crystal & space group & system & theory & remark & result \\
\hline
T′-CuLa₂O₄ & I4/mmm, tetragonal & +3% biaxial strain in the (110) plane, other dimensions held & HSE06 & - & calculated bandgap 0.00 eV \\
Zn₄VTi & F4̄3m, cubic & - & PBEsol & not the ground state; without LO-TO splitting & ω_max(Γ) 354 1/cm \\
Al5As2Sb3 & R3m & on the lattice of Ga5As2Sb3 & evGW@r²SCAN & - & calculated bandgap 1.49 eV \\
CrB-type ScSi & Cmcm & at 5 GPa & HSEsol & - & volume 16.9 Å^3/atom \\
Co₂NbZr₂ & Immm, orthorhombic & - & PBEsol & - & compression modulus 166 GPa \\
TaMnIrAl & F-43m & +1.5% uniaxial strain along [111] & BLYP & - & volume 15.0 Å^3/atom \\
Be4S3O & P-43m & - & AM05 & - & highest Γ-point phonon frequency of the simulation cell 699.9 1/cm; ΔH_mix relative to BeS (F4̄3m) and BeO (F4̄3m) 174.2 meV per atom \\
Ca3Cd2Cu2As4 & P-3m1 & - & PBEsol & doubtful: the gap is so narrow that the bands may be inverted & direction-averaged hole mass mh (harmonic mean) 0.067 m_0 \\
Mo₄WTa & P3̄m1, trigonal & - & r2SCAN & - & phonon-limited basal-plane resistivity at 300 K 5.019 μΩ·cm; c-axis ρe-ph at 300 K 4.581 μΩ·cm; λe-ph 0.266; mean free path of electrons at 300 K 18.10 nm \\
Pt₃Ti₂ & C2/m, monoclinic & - & rev-vdW-DF2 & - & mean density of states in a window of roughly ±0.2 eV centred on EF 0.862 states/eV per atom \\
PbSi₆C & P4̄2m, tetragonal & - & MACE-MPA-0 (machine-learned potential) & doubtful: it relaxed to a cell whose proportions differ from the given one's by over 8% & GH 20.37 GPa; Young's modulus (Voigt–Reuss–Hill average) 56.18 GPa; C11 113.4 GPa; C12 79.79 GPa; C13 65.57 GPa; C33 76.78 GPa \\
CaK₂IBr₃ & Cm, monoclinic & +3% uniaxial strain along [010] & r2SCAN & - & cell parameter a 13.64 angstrom; lattice parameter b 4.476 angstrom; c 9.296 angstrom; volumetric mass density 3.234 g/cc; ⟨dNN⟩ 3.062 angstrom; shortest I nearest-neighbour distance 3.104 angstrom \\